First-principles data

DFT (r2SCAN) run on Bi3SbO2Te4 (Cm) finished: crystallographic density Dx = 7.216 g/cc, mean distance to the closest neighbouring atom = 2.517 angstrom, lattice parameter a = 16.57 angstrom, b = 4.204 angstrom, lattice parameter c = 8.532 angstrom, angle β between the conventional lattice vectors a and c = 90.64 degrees
DFT (r2SCAN) run on KCaIrH6 (F-43m) finished: crystallographic density Dx = 4.333 g/cc, mean distance to the closest neighbouring atom = 1.894 angstrom, lattice parameter a = 7.520 angstrom, ⟨dNN⟩ (K site, 12-fold coordination) = 2.667 angstrom
DFT (r2SCAN) run on RhAlF6 (R-3) finished: crystallographic density Dx = 4.555 g/cc, mean distance to the closest neighbouring atom = 1.829 angstrom, lattice parameter a = 4.850 angstrom, lattice parameter c = 13.09 angstrom, ⟨dNN⟩ (Rh site, 6-fold coordination) = 1.981 angstrom
DFT (r2SCAN) run on SnAgGe (F-43m) finished: crystallographic density Dx = 7.247 g/cc, mean distance to the closest neighbouring atom = 2.813 angstrom, lattice parameter a = 6.497 angstrom, ⟨dNN⟩ (Ag site, 8-fold coordination) = 2.813 angstrom
DFT (r2SCAN) run on MgYScPd2 (I-4m2) finished: crystallographic density Dx = 5.858 g/cc, mean distance to the closest neighbouring atom = 2.774 angstrom, lattice parameter a = 4.169 angstrom, lattice parameter c = 12.10 angstrom, ⟨dNN⟩ (Pd site, 5-fold coordination) = 2.684 angstrom
DFT (r2SCAN) run on ordered KAuSe0.5S1.5 (Amm2) finished: crystallographic density Dx = 5.243 g/cc, mean distance to the closest neighbouring atom = 2.622 angstrom, lattice parameter a = 3.557 angstrom, b = 10.78 angstrom, lattice parameter c = 10.69 angstrom, mean Se–neighbor distance (2 nearest neighbors) = 2.466 angstrom
HSE06+D3 run on TeAsBr (P3m1) finished: crystallographic density Dx = 5.445 g/cc, mean distance to the closest neighbouring atom = 2.791 angstrom, lattice parameter a = 3.924 angstrom, lattice parameter c = 6.458 angstrom, ⟨dNN⟩ (Br site, 3-fold coordination) = 2.864 angstrom
DFT (r2SCAN) run on Rb2ZnF6 (Fm-3m) finished: crystallographic density Dx = 3.894 g/cc, mean distance to the closest neighbouring atom = 2.124 angstrom, lattice parameter a = 8.423 angstrom, ⟨dNN⟩ (Zn site, 6-fold coordination) = 1.877 angstrom
hybrid DFT (HSE06) run on K2Pd2PtTe4 (C2/m) finished: crystallographic density Dx = 5.824 g/cc, mean distance to the closest neighbouring atom = 2.874 angstrom, lattice parameter a = 6.931 angstrom, b = 14.07 angstrom, lattice parameter c = 6.536 angstrom, angle β between the conventional lattice vectors a and c = 116.9 degrees
DFT (r2SCAN) run on RbAgTiF6 (P312) finished: crystallographic density Dx = 3.498 g/cc, mean distance to the closest neighbouring atom = 2.047 angstrom, lattice parameter a = 5.962 angstrom, ⟨dNN⟩ (Rb site, 6-fold coordination) = 2.831 angstrom
r²SCAN+D3(BJ) run on LuScSe2BrCl (Pmm2) finished: crystallographic density Dx = 5.051 g/cc, mean distance to the closest neighbouring atom = 2.659 angstrom, lattice parameter a = 3.861 angstrom, b = 5.436 angstrom, lattice parameter c = 7.726 angstrom, ⟨dNN⟩ (Se site, 4-fold coordination) = 2.738 angstrom
DFT (r2SCAN) run on lanthanum arsenate (I4_1/amd) finished: crystallographic density Dx = 5.125 g/cc, mean distance to the closest neighbouring atom = 1.825 angstrom, lattice parameter a = 7.398 angstrom, lattice parameter c = 6.578 angstrom, mean As–neighbor distance (4 nearest neighbors) = 1.700 angstrom
DFT (r2SCAN) run on PtCo4Pd (P2/m) finished: crystallographic density Dx = 11.94 g/cc, mean distance to the closest neighbouring atom = 2.475 angstrom, lattice parameter a = 4.548 angstrom, b = 2.629 angstrom, lattice parameter c = 6.249 angstrom, angle β between the conventional lattice vectors a and c = 90.01 degrees
DFT (r2SCAN) run on TaTi3Mo4 (Pmm2) finished: crystallographic density Dx = 8.945 g/cc, mean distance to the closest neighbouring atom = 2.595 angstrom, lattice parameter a = 4.891 angstrom, b = 5.151 angstrom, lattice parameter c = 5.219 angstrom, ⟨dNN⟩ (Ti site, 14-fold coordination) = 2.952 angstrom
hybrid DFT (HSE06) run on BaB2SiTe6 (P1) finished: crystallographic density Dx = 5.409 g/cc, mean distance to the closest neighbouring atom = 2.432 angstrom, lattice parameter a = 6.676 angstrom, b = 6.768 angstrom, lattice parameter c = 6.876 angstrom, ⟨dNN⟩ (Te site, 2-fold coordination) = 2.358 angstrom
DFT (r2SCAN) run on ordered Ti0.5Zr0.5In0.5Ga0.5 (P4mm) finished: crystallographic density Dx = 7.173 g/cc, mean distance to the closest neighbouring atom = 2.861 angstrom, lattice parameter a = 2.998 angstrom, lattice parameter c = 8.335 angstrom, ⟨dNN⟩ (Ti site, 12-fold coordination) = 2.934 angstrom